Simulation summary

| compound | space group | system | theory | remark | result |
|---|---|---|---|---|---|
| monoclinic LaAgSb2O5 | P21 | - | r2SCAN+rVV10 | - | ρ_calc 6.61 g cm⁻³; formation energy with respect to competing phases 75 meV atom⁻¹; cohesive energy Ec 4.99 eV atom⁻¹ |
| TcOs2Sb6 | Pnnm | double counting: fixed, kelvin: 600 | PBEsol+DMFT at 600 K with a fixed double counting, paramagnetic | - | PM-state E_gap (DMFT) 0.0 eV; m*/m_band (DMFT) 1.40; Sommerfeld constant per formula unit calculated within DMFT 32.8 mJ/(mol K²); largest persistent on-site moment along one axis in the paramagnetic DMFT solution 0.70 μB; largest instantaneous local magnetic moment along one axis from DMFT 1.74 μB |
| orthorhombic ordered W0.5Mo0.5N2 | P212121 | - | r²SCAN | - | net magnetization 0.00 μ_B/atom |
| tetragonal BaLaFe4As4 | P4/mmm | - | r²SCAN | - | E_form -0.70 eV atom⁻¹ |
| hexagonal AgCuAl2O4(20-21) surface | P-6m2 | - | r²SCAN | may be polar | E_surf 1.30 J m⁻² |
| rhombohedral As9F | R3 | - | r2SCAN+rVV10 | - | cell volume per atom 31.1 Å³/atom |
| cubic Fe15Pd(110) surface | Pm-3m | - | r²SCAN | - | E_surf 2.42 J m⁻² |
| BiCuNi2O6 | Cmmm | - | HSE06+D3 | - | calculated Eg (direct) 1.29 eV; ρ_calc 7.62 g cm⁻³ |